First-principles data

otherwise bare GaN (101̄0) face strained +1.5% parallel to the surface, reaction NH3(g) + CH3* → NH2* + CH4(g) (exchange with a surface group; the molecule's H atom bonds to the surface group's C atom, and the rest of the molecule stays on the surface) at a surface Ga atom, a neighbouring N bears H, 1.35 nm² cell
functional: ωB97M-V//r²SCAN+rVV10
remark: not checked against measurements
reactant adsorption energy (negative if bound): -1.61 eV
ΔE_rxn from the separated reactants to the separated products: -0.33 eV
pre-desorption reaction energy, from separated reactants to adsorbed products: -0.24 eV

H-covered AlN(0001) surface, reaction AlCH3(g) + H* → AlH(CH3)* (insertion in a surface bond) at a surface Al atom, H on three top atoms in four, 1.00 nm² cell
functional: RPBE//r²SCAN+rVV10
remark: not checked against measurements
reactant adsorption energy (negative if bound): -2.58 eV
reaction energy from separated reactants to product: -2.00 eV

clean rutile TiO₂(110) surface, ligand transfer O* + SF4 → O-SF3* + F*, which hands F to a top Ti atom (originally bonded to 5 O), 1.15 nm² cell
functional: rev-vdW-DF2//r²SCAN+rVV10
remark: not checked against measurements; sensitive to the slab's thickness
reactant adsorption energy before reaction (negative means binding): -0.69 eV
reaction energy relative to the separated reactants: -1.32 eV

otherwise H-passivated Ge(001)-2×1 surface, reaction GeH3C4H9(g) → GeH2C4H9* + H* (dissociative adsorption) at the two atoms of one dimer (bare Ge and bare Ge), 2.56 nm² cell
functional: HSE06-D3(BJ)//r²SCAN+rVV10
remark: not checked against measurements
reactant adsorption energy (negative if bound): -0.73 eV
reaction energy from separated reactants to product: -2.17 eV